Simulation summary

Crystal & System & Functional & Remark & Result \\
\hline
adsorbed-state conversion of Ti(NH)Br3 into Ti(HBr)NBr2 on (100)-oriented TiN with nitrogen/titanium surface termination & - & harmonic transition-state theory on optB88-vdW//rev-vdW-DF2 & the same calculation in rev-vdW-DF2 missed its lab check on barriers; a bond is so stretched that an adsorbate may be little more than its pieces & log10 k_b(300 °C) in s⁻¹, backward reaction 11.0 \\
O-transfer step from adsorbed HCHO to the Pt(111) surface, HCHO* → CH2* + O* & - & harmonic transition-state theory on RPBE//rev-vdW-DF2 & - & log10 k_b (s⁻¹ per site, unit coverages) at 300 °C 2.2; log10 of the reaction probability per incident gas molecule at 300 °C -18.8 \\
the reaction RuH2(PF3)3* → RuH2(PF3)2* + PF3* on Al-terminated RuAl(100) & - & harmonic transition-state theory on optB88-vdW//rev-vdW-DF2 & the same calculation in rev-vdW-DF2 missed its lab check on barriers; an adsorbate has partly split & log10 k_b (s⁻¹ per site, unit coverages) at 300 °C -13.0 \\
reaction MoCp(CO)* → Mo(Cp)* + CO* on Mo(110) & - & harmonic transition-state theory on rev-vdW-DF2 & this method missed its lab check on barriers & log10 k_b (s⁻¹ per site, unit coverages) at 300 °C 8.1 \\
surface reaction HCOOH(ad) → CHOH(ad) + O(ad) on ethylbenzene-modified Ru(0001) (1.3 molecules nm⁻²) & 1.59 nm² cell, PhEt: ethylbenzene & harmonic transition-state theory on rev-vdW-DF2 & this method missed its lab check on clean surfaces' barriers; an adsorbed state may be short-lived & log10 k_b (s⁻¹ per site, unit coverages) at 300 °C 4.4 \\
reaction Cu(CF3C(O)CC(CF3)O)(vtms)* → Cu(vtms)* + CF3C(O)CC(CF3)O* on Cu(111) & vtms: vinyltrimethylsilane, SiC5H12 & harmonic transition-state theory on optB88-vdW//rev-vdW-DF2 & the same calculation in rev-vdW-DF2 missed its lab check on barriers; a lower minimum than the products' lies just after the saddle; no saddle was found on the path & log10 k_b (s⁻¹ per site, unit coverages) at 300 °C 13.1 \\
the reaction SiCl2(CH3)2* → SiCl2CH3* + CH3* on Ir(111) & - & harmonic transition-state theory on RPBE//rev-vdW-DF2 & a lower path, on which other bonds change too, may exist; further bonds break past the saddle & log10 k_b (s⁻¹ per site, unit coverages) at 300 °C -7.5; log10 of the reaction probability per incident gas molecule at 300 °C -22.1 \\
elementary step *SiBrCl3 → *SiBrCl2 + *Cl over Sc/Si-terminated ScSi(010) (lattice parameters ordered c < a < b) & - & harmonic transition-state theory on RPBE//rev-vdW-DF2 & the program warned about an electronic state; it probably has a faster way to split; no saddle, as the path falls straight to the products; a reactant or product has no intact minimum & log10 k_b (s⁻¹ per site, unit coverages) at 300 °C -16.8 \\
SiF2I2(ads) → SiF2I(ads) + I(ads) on Si-terminated NbSi2(10-12) & - & harmonic transition-state theory on RPBE//rev-vdW-DF2 & the saddle is mainly another motion than the bond's breaking & log10 k_b (s⁻¹ per site, unit coverages) at 300 °C -0.7; log10 of the reaction probability per incident gas molecule at 300 °C -9.7 \\
the reaction SiH3SiH2SiH2* → SiH2SiH2* + SiH3* on Si-terminated Mo3Si(110) & - & harmonic transition-state theory on rev-vdW-DF2 & this method missed its lab check on barriers & log10 k_b (s⁻¹ per site, unit coverages) at 300 °C 1.8 \\
reaction Al(CH3CH(CH2)CH3)2(hfac)* → Al(CH3CH(CH2)CH3)2* + hfac* on Al-terminated θ-CuAl2(001) & hfac: hexafluoroacetylacetonate & harmonic transition-state theory on optB88-vdW//rev-vdW-DF2 & the same calculation in rev-vdW-DF2 missed its lab check on barriers; the surface itself rearranges; DFT didn't follow the whole path & log10 k_b (s⁻¹ per site, unit coverages) at 300 °C 6.3 \\
reaction Rh(acac)3* → Rh(acac)2* + acac* on Si-terminated MnP-type RhSi(011) (axes b < a < c) & acac: acetylacetonate & harmonic transition-state theory on RPBE//rev-vdW-DF2 & the path may rise further; only an estimate, as no saddle converged & log10 k_b (s⁻¹ per site, unit coverages) at 300 °C -12.7; log10 of the reaction probability per incident gas molecule at 300 °C -17.9 \\